{"compound": "AgCoF₅", "space_group": "C2/c", "method": "r²SCAN+U", "computed minimum direct band gap [eV]": 1.12}